Simulation summary

We ran HSE06+SOC on holes in Ca6ZrO8 (Fm-3m) and found that its S at carrier concentration 1e+18 cm⁻³ and T = 900 K is 881 μV/K, its S at carrier concentration 1e+19 cm⁻³ and T = 900 K is 683 μV/K, its S at carrier concentration 1e+20 cm⁻³ and T = 900 K is 484 μV/K and its S at carrier concentration 1e+21 cm⁻³ and T = 900 K is 286 μV/K.
We ran r²SCAN+U on holmium orthoferrite (HoFeO3) and found that its mean Ho on-site force constant is 226 N/m, its mean Fe on-site force constant is 258 N/m and its mean O on-site force constant is 184 N/m.
When quartz-type BAsO4 (P3121) is calculated with r²SCAN, the square root of the per-axis mean-square displacement (MSD) of B at 298 K is 0.073 Å, the square root of the per-axis mean-square displacement (MSD) of As at 298 K is 0.063 Å and the square root of the per-axis mean-square displacement (MSD) of O at 298 K is 0.088 Å.
When p-type conduction in ScNbCo2Bi2 (Pmn2_1) is calculated with r²SCAN+SOC (remark: The undoped crystal's own electrons and holes change the coefficient by 10 μV/K or more up to 10¹⁹ per cm³ at 900 K, and the second set's often at heavier doping and lower temperature too. Those values hang on the gap, and on giving electrons and holes the same relaxation time. HSE06 gives these bands a gap of 1.01 eV), the S at carrier concentration 1e+18 cm⁻³ and T = 900 K is 49 μV/K, the S at carrier concentration 1e+19 cm⁻³ and T = 900 K is 444 μV/K, the S at carrier concentration 1e+20 cm⁻³ and T = 900 K is 347 μV/K and the S at carrier concentration 1e+21 cm⁻³ and T = 900 K is 185 μV/K.